First-principles data

| crystal | space group | case | functional | remark | result |
|---|---|---|---|---|---|
| 3R-MoS2 | R3m, #160 | Re-for-Mo substitution | HSE06 | spin-orbit coupling matters here, and is left out; less sure for a partly filled d or f shell; a less sure level | transition level above valence band (+1/0) 0.99 eV; transition level below conduction band (+1/0) 0.35 eV |
| 3C-SiC | - | B in an interstitial position | r2SCAN with HSE06 band edges | a lower state may be missing | transition level above valence band (+2/+1) 1.69 eV; transition level below conduction band (+2/+1) 0.53 eV |